Computed values

crystal & case & functional & remark & result \\
\hline
amorphous In-Ga-Zn oxide (In:Ga:Zn = 2:1:1) & O atom (bonded to 2 In and 1 Zn; 3.95 Å from the defect) at an O vacancy holding one H (charge -1; as H on metal; the missing O was bonded to 1 In, 1 Ga and 1 Zn; nearest metals In at 2.2 Å, In at 2.6 Å, Ga at 3.3 Å, Zn at 3.6 Å and Ga at 3.8 Å) & r2SCAN meta-GGA & such values missed their lab check; a learned potential made the glass; it may ionize in a larger cell; metals trap two of the electrons, and in HSE06 such forms are almost never as stable as charge +1; includes a lasting rearrangement of the glass & oxygen-17 quadrupolar coupling C_Q 4.95 MHz; η$_{Q}$ 0.38 \\
amorphous InGaZnO4 & O atom (bonded to 1 In and 2 Zn at 1.87 to 2.06 Å), defect-free, quenched sample 8 & HSE06 on r²SCAN geometries & such values missed their lab check; a learned potential made the glass & oxygen-17 quadrupolar coupling C_Q 5.33 MHz \\
amorphous In-Ga-Zn oxide (In:Ga:Zn = 5:1:3) & O atom (bonded to 4 In; 3.95 Å from the defect) at interstitial H (charge -1; as a hydroxyl; nearest metals Zn at 2.6 Å, In at 2.6 Å, Zn at 3.0 Å, In at 3.0 Å and In at 3.2 Å) & r2SCAN meta-GGA & such values missed their lab check; a learned potential made the glass; it may ionize in a larger cell; metals trap two of the electrons, and in HSE06 such forms are almost never as stable as charge +1; includes a lasting rearrangement of the glass & oxygen-17 quadrupolar coupling C_Q 3.11 MHz; η$_{Q}$ 0.82 \\
amorphous InGaZnO_x (In/Ga/Zn molar ratio 1/1/4) & O atom (bonded to 2 Ga and 1 Zn; 3.18 Å from the defect) at an O vacancy holding two H (charge 0; as two H on metals; the missing O was bonded to 1 In and 3 Zn; nearest metals Zn at 1.9 Å, Zn at 2.1 Å, Zn at 2.3 Å, In at 2.6 Å and Zn at 3.1 Å) & LAK on r²SCAN geometries & such values missed their lab check; a learned potential made the glass & oxygen-17 quadrupolar coupling C_Q 5.37 MHz \\
amorphous InGaZnO_x (In/Ga/Zn molar ratio 4/2/3) & O atom (bonded to 2 In and 1 Ga; 2.70 Å from the defect) at an O vacancy (charge 0; the missing O was bonded to 2 In and 1 Ga; nearest metals Ga at 1.6 Å, In at 1.8 Å, In at 1.9 Å, In at 3.1 Å and Ga at 3.3 Å) & LAK on r²SCAN geometries & such values missed their lab check; a learned potential made the glass & oxygen-17 quadrupolar coupling C_Q 3.98 MHz \\
non-crystalline Ga-Zn oxide of metal composition Ga:Zn = 1:5 & O atom (bonded to 4 Zn at 1.91 to 2.10 Å), quenched, defect-free, sample ID 1 & r²SCAN with semicore states & such values missed their lab check; a learned potential made the glass & oxygen-17 quadrupolar coupling C_Q 2.80 MHz \\
amorphous InGaZnO_x (In/Ga/Zn molar ratio 1/4/1) & O atom (bonded to 2 Ga and 2 Zn; 2.46 Å from the defect) at an O vacancy holding one H (charge -1; as H on metal; the missing O was bonded to 3 Ga; nearest metals Ga at 1.8 Å, Ga at 2.0 Å, Ga at 2.3 Å, In at 2.8 Å and Ga at 2.9 Å) & r2SCAN meta-GGA & such values missed their lab check; a learned potential made the glass; metals trap two of the electrons, and in HSE06 such forms are almost never as stable as charge +1; includes a lasting rearrangement of the glass & oxygen-17 quadrupolar coupling C_Q 3.12 MHz; η$_{Q}$ 0.42 \\
amorphous In-Ga oxide (In:Ga = 1:2) & O atom (bonded to 1 In and 2 Ga; 2.76 Å from the defect) at interstitial H (charge +1; as a hydroxyl; nearest metals Ga at 2.4 Å, In at 2.5 Å, Ga at 2.6 Å, In at 2.7 Å and Ga at 2.8 Å) & r2SCAN meta-GGA & such values missed their lab check; a learned potential made the glass & oxygen-17 quadrupolar coupling C_Q 4.03 MHz; η$_{Q}$ 0.84 \\
amorphous InGaZnO_x (In/Ga/Zn molar ratio 2/1/3) & O atom (bonded to 2 In, 1 Ga and 1 Zn; to 1 In, 1 Ga and 1 Zn without the defect; 2.69 Å from the defect) at an O vacancy (charge +2; the missing O was bonded to 2 In, 1 Ga and 1 Zn; nearest metals In at 2.2 Å, Ga at 2.3 Å, In at 2.3 Å, Zn at 2.9 Å and Zn at 3.4 Å) & LAK on r²SCAN geometries & such values missed their lab check; a learned potential made the glass; includes a lasting rearrangement of the glass & oxygen-17 quadrupolar coupling C_Q 1.34 MHz \\
amorphous InGaZnO_x (In/Ga/Zn molar ratio 3/1/2) & O atom (bonded to 1 In, 1 Ga and 1 Zn; 3.78 Å from the defect) at an O vacancy (charge +2; the missing O was bonded to 1 In and 3 Zn; nearest metals Zn at 2.2 Å, In at 2.3 Å, Zn at 2.5 Å, Zn at 2.5 Å and Zn at 3.4 Å) & LAK on r²SCAN geometries & such values missed their lab check; a learned potential made the glass & oxygen-17 quadrupolar coupling C_Q 4.44 MHz \\
amorphous In-Ga-Zn oxide (In:Ga:Zn = 1:3:6) & O atom (bonded to 1 In, 1 Ga and 2 Zn; 3.23 Å from the defect) at an O vacancy holding one H (charge +1; as H on metal; the missing O was bonded to 1 Ga and 3 Zn; nearest metals Ga at 1.7 Å, Zn at 2.1 Å, Zn at 2.4 Å, Zn at 2.8 Å and Zn at 3.3 Å) & r2SCAN meta-GGA & such values missed their lab check; a learned potential made the glass & oxygen-17 quadrupolar coupling C_Q -3.00 MHz; η$_{Q}$ 0.37 \\
amorphous InGaZnO_x (In/Ga/Zn molar ratio 1/3/2) & O atom (bonded to 1 In, 2 Ga and 1 Zn; to 2 Ga and 1 Zn without the defect; 3.67 Å from the defect) at an O vacancy holding two H (charge 0; as two H on metals; the missing O was bonded to 2 In, 1 Ga and 1 Zn; nearest metals In at 1.6 Å, Ga at 1.8 Å, Zn at 2.7 Å, In at 3.3 Å and Ga at 3.8 Å) & LAK on r²SCAN geometries & such values missed their lab check; a learned potential made the glass; the structure isn't a minimum in HSE06; includes a lasting rearrangement of the glass & oxygen-17 quadrupolar coupling C_Q 2.75 MHz \\
non-crystalline In-Ga oxide of metal composition In:Ga = 2:1 & O atom (bonded to 3 In and 1 Ga; 3.92 Å from the defect) at interstitial H (charge -1; as a hydroxyl; nearest metals In at 2.4 Å, In at 2.6 Å, In at 2.7 Å, In at 2.8 Å and Ga at 3.1 Å) & HSE06 on r²SCAN geometries & such values missed their lab check; a learned potential made the glass; metals trap two of the electrons, and in HSE06 such forms are almost never as stable as charge +1 & oxygen-17 quadrupolar coupling C_Q -2.21 MHz \\
amorphous InGaZnO_x (In/Ga/Zn molar ratio 1/2/1) & O atom (bonded to 2 In and 2 Zn; 3.79 Å from the defect) at interstitial H (charge -1; as a hydroxyl; nearest metals In at 2.5 Å, In at 2.6 Å, In at 2.6 Å, Ga at 2.9 Å and In at 3.0 Å) & LAK on r²SCAN geometries & such values missed their lab check; a learned potential made the glass; it may ionize in a larger cell; metals trap two of the electrons, and in HSE06 such forms are almost never as stable as charge +1; includes a lasting rearrangement of the glass & oxygen-17 quadrupolar coupling C_Q -1.97 MHz \\
non-crystalline Ga-Zn oxide of metal composition Ga:Zn = 1:1 & O atom (bonded to 2 Ga and 1 Zn; 2.84 Å from the defect) at an O vacancy holding one H (charge -1; as H on metal; the missing O was bonded to 3 Ga; nearest metals Ga at 1.8 Å, Ga at 1.9 Å, Ga at 2.3 Å, Zn at 3.1 Å and Zn at 3.2 Å) & r2SCAN meta-GGA & such values missed their lab check; a learned potential made the glass; metals trap two of the electrons, and in HSE06 such forms are almost never as stable as charge +1 & oxygen-17 quadrupolar coupling C_Q 5.79 MHz; η$_{Q}$ 0.05 \\
non-crystalline In-Zn oxide of metal composition In:Zn = 1:3 & O atom (bonded to 2 In and 1 Zn; 3.08 Å from the defect) at an O vacancy holding one H (charge -1; as H on metal; the missing O was bonded to 1 In and 3 Zn; nearest metals Zn at 1.5 Å, Zn at 1.7 Å, Zn at 1.8 Å, Zn at 2.6 Å and Zn at 2.9 Å) & HSE06 on r²SCAN geometries & such values missed their lab check; a learned potential made the glass; metals trap two of the electrons, and in HSE06 such forms are almost never as stable as charge +1 & oxygen-17 quadrupolar coupling C_Q 5.12 MHz \\